Crystal, Symmetry, Case, Theory, Remark, Result
Ga₂S₅, "C2/m, No. 12", -, rVV10, -, calculated band gap 1.22 eV
eta-AuSn₄, "Ccce, No. 68", +1.6% uniaxial strain along [100], r2SCAN, -, "density of states within about 0.2 eV of the Fermi level 0.415 states/eV per atom; uniaxial stress, positive in tension 0.776 GPa"
CaPtO₃, "Cmcm, No. 63", -, r2SCAN, -, shear modulus (Hill average) 80.11 GPa; Young's modulus (Hill average) 207.7 GPa; Poisson's ratio (Hill average) 0.296; longitudinal speed of sound in a polycrystal 5.822 km/s; transverse speed of sound in a polycrystal 3.132 km/s; elastic Debye temperature 461.0 K
InAlPSb, R3m, -, LAK, -, energy of formation -0.27 eV/atom
Ti₂MoAl₂, "C2/m, No. 12", -, r2SCAN, -, phonon-limited resistivity at 300 K 49.0 μΩ cm
Al₂InGaTe₂SeS, "Cm, No. 8", -, HSE06+D3(BJ), -, energy of formation -0.57 eV/atom
NbIrTiAl, F-43m, -, PBEsol, not the ground state, lowest optical phonon at the zone centre (negative if imaginary) 145.0 cm⁻¹
In₇P₄Sb₃, "R3m, No. 160", -, PBEsol, -, bulk modulus 53 GPa